formula  symmetry  case  theory  result
Ge₂BiSb₃Te₈  R3m  -  PET-MAD-S 1.6 (machine-learned potential)  elastic constant C44 19.42 GPa
ZnSiO3  R32  -  rigid-ion Morse (force field)  elastic constant C44 44.15 GPa; ν (Hill average) 0.349; isotropic aggregate VP 7.781 km/s; isotropic aggregate VS 3.745 km/s; Debye temperature ΘD from the average sound velocity 603.6 K
Cu₂ScGaO₄  P3̄m1  -  SevenNet-l3i5 (machine-learned potential)  elastic constant C44 24.88 GPa; ν (Hill average) 0.353; isotropic aggregate VP 6.322 km/s; isotropic aggregate VS 3.010 km/s; Debye temperature ΘD from the average sound velocity 438.1 K
Cu2HfWO6  R-3  -  PET-MAD-S 1.6 (machine-learned potential)  elastic constant C44 92.36 GPa; ν (Hill average) 0.349; isotropic aggregate VP 5.963 km/s; isotropic aggregate VS 2.872 km/s; Debye temperature ΘD from the average sound velocity 430.8 K
Cd₆S₂Se₃Te  P31m  -  Stillinger-Weber (force field)  elastic constant C44 29.45 GPa
Fe₆PtNi  P4/mmm  -  MACE-MPA-0 (machine-learned potential)  elastic constant C44 122.0 GPa; ν (Hill average) 0.355; isotropic aggregate VP 5.385 km/s; isotropic aggregate VS 2.552 km/s; Debye temperature ΘD from the average sound velocity 368.7 K
Ga₂PAs  P4̄m2  constrained to the In₂PAs lattice  PET-OMAD-S+D3(BJ) (machine-learned potential)  elastic constant C44 38.71 GPa; ν (Hill average) 0.016; isotropic aggregate VP 4.196 km/s; isotropic aggregate VS 2.943 km/s; Debye temperature ΘD from the average sound velocity 321.1 K
PdFe₂Co  P6̄m2  -  PET-OMat-S (machine-learned potential)  elastic constant C44 28.00 GPa; ν (Hill average) 0.382; isotropic aggregate VP 4.372 km/s; isotropic aggregate VS 1.912 km/s; Debye temperature ΘD from the average sound velocity 276.2 K